{"formula": "Ti4Pt5Al", "sg": "P4/mmm", "xc": "SG4", "density of states within about 0.2 eV of the Fermi energy [states/eV per atom]": 0.834}
{"formula": "Al2 C3 Mo5", "sg": "R3̄m, rhombohedral", "xc": "DFT (PBEsol)", "density of states within about 0.2 eV of the Fermi energy [states/eV per atom]": 0.662}
{"formula": "Cu1 Zn5", "sg": "Cmmm, orthorhombic", "case": "same cell size and shape as AgZn₅", "xc": "DFT (r2SCAN)", "density of states within about 0.2 eV of the Fermi energy [states/eV per atom]": 0.305}
{"formula": "Ag3Cu3Sn2", "sg": "R3m", "case": "at 4.5 GPa", "xc": "DFT (r2SCAN)", "density of states within about 0.2 eV of the Fermi energy [states/eV per atom]": 0.207}
{"formula": "Mn4Co5", "sg": "I4/mmm", "xc": "hybrid DFT (HSE06)", "density of states within about 0.2 eV of the Fermi energy [states/eV per atom]": 0.214, "spin polarization around the Fermi energy [%]": -5.99, "maximum site-projected spin moment [μB]": 3.782}
{"formula": "Ca2Ir4InGe3", "sg": "P-4m2", "case": "-1.2% uniaxial strain along [001]", "xc": "HISS", "density of states within about 0.2 eV of the Fermi energy [states/eV per atom]": 0.306, "total energy per atom referenced to zero strain [meV atom⁻¹]": 0.470, "σ (uniaxial, tension positive) [GPa]": -1.075}
{"formula": "Ni₃N (nickel nitride)", "sg": "P6₃22, hexagonal", "xc": "optB88-vdW", "density of states within about 0.2 eV of the Fermi energy [states/eV per atom]": 0.604}
{"formula": "Ge2 Ir1 Y1", "sg": "Cmcm, orthorhombic", "case": "P = 3 GPa", "xc": "hybrid DFT (HSE06)", "density of states within about 0.2 eV of the Fermi energy [states/eV per atom]": 0.338}
{"formula": "Al3 Hf4", "sg": "P6/mmm, hexagonal", "case": "+4.5% (0001) biaxial strain", "xc": "DFT (r2SCAN)", "density of states within about 0.2 eV of the Fermi energy [states/eV per atom]": 0.389, "total energy per atom referenced to zero strain [meV atom⁻¹]": 62.73, "mean biaxial stress (tension positive) [GPa]": 10.88}
{"formula": "TaMoRh8", "sg": "Cmmm", "case": "+2% biaxial strain in the (001) plane, other dimensions held", "xc": "DFT (r2SCAN)", "density of states within about 0.2 eV of the Fermi energy [states/eV per atom]": 1.090, "total energy per atom referenced to zero strain [meV atom⁻¹]": 20.11, "mean biaxial stress (tension positive) [GPa]": 10.60}
{"formula": "In6 Lu1 Y1", "sg": "P4/mmm, tetragonal", "xc": "LAK", "remark": "doubtful", "density of states within about 0.2 eV of the Fermi energy [states/eV per atom]": 0.398}
{"formula": "Ni7 Zr1", "sg": "P6̄m2, hexagonal", "xc": "AM05+SOC", "density of states within about 0.2 eV of the Fermi energy [states/eV per atom]": 1.542, "maximum site-projected spin moment [μB]": 0.302, "maximum magnitude of the site-projected orbital moment [μB]": 0.034}